At the r²SCAN+rVV10 level, C24H38N4NiO4P2S4 in #2 shows a convex hull distance ΔE_hull of 173 meV/atom, a cohesive energy per atom of 4.50 eV/atom and a crystal density of 1.44 g/cm³. According to r²SCAN, Sc7GaS5 in Cmcm has a number of electrons in occupied 3p states per S atom of 4.7 and a barycentre of the filled part of the S 3p band referenced to the Fermi energy of -5.55 eV. According to r²SCAN, Al6 B8 Eu1 O24 Y1 in #5 has an E(VB) − E(VB−1) in the spin channel of the valence-band maximum of 0.00 eV and an energy distance to the opposite-spin VBM of 0.04 eV. At the r²SCAN level, Cl1 F6 Ge1 Tl1 in #1 shows a volume of 15 Å3/atom. According to r²SCAN, Ir1 Ti1 in #65 has a dNN(Ti–Ir) of 2.66 angstrom. At the r²SCAN+rVV10 level, Au1 Te2 Y1 in #8 shows an occupied Te 5p band center relative to the valence band maximum of -3.01 eV. According to r²SCAN+rVV10, Cs3 Np1 Se8 Y3 in #166 has a Np-projected spin moment magnitude from a calculation with spin-orbit coupling of 2.89 μB and a spin contribution to the total magnetic moment with SOC of 2.88 μB per formula unit. At the r²SCAN level, Au2 Ga4 La3 in #12 shows a N(EF) including spin-orbit coupling of 0.50 per eV per atom.